Calculated properties

Compound  Space group  Case  Theory  Remark  Result
C7H5Br2NO2  P-1  under 3 GPa pressure  r2SCAN+D3(BJ)  -  calculated direct band gap 2.862 eV
Ca2Al3Ga5  Amm2  -  GGA-PBEsol  -  density of states within about 0.2 eV of the Fermi energy 0.233 states/eV per atom; total energy with respect to the C222-ordered phase 61.71 meV/atom
CaPd3Ge  Imma  on the lattice of BaPd3Ge  r²SCAN  -  Debye temperature derived from elastic moduli 214.4 K
Ag2CdGeO3Se  Cm  -  r²SCAN  -  ΔHf -0.8 eV per atom
EuRh2  Fd-3m  -3.6% biaxial strain in the (001) plane, other dimensions held  BEEF-vdW  -  magnetization M 2.1 Bohr magnetons per atom
ZrIrNiSn  R3m  uniaxial [11-20] strain of -2.4%  HSE  -  calculated electronic band gap 0.0 eV
SrZn2InGe  I4mm  -  GGA-PBEsol  -  density of states within about 0.2 eV of the Fermi energy 0.222 states/eV per atom
Cd2B2SiO7  P-421m  -  HSE  -  calculated electronic band gap 4.9 eV
Al2B3P4As  R3m  -2% biaxial strain in the (0001) plane  HSE  -  calculated direct band gap 2.337 eV
ordered PbHf0.5Zr0.5O3  P4/mmm  -  rSCAN  doubtful  electron effective mass 0.29 mₑ
Pb3ZrTi2O9  Cm  -  HSE  -  calculated direct band gap 3.918 eV
Pb4SSe2Te  C2/m  +1.5% biaxial strain in the (001) plane  GFN1-xTB (tight binding)  -  strain energy 5.213 meV/atom; ⟨σ∥⟩ (tension positive) 2.141 GPa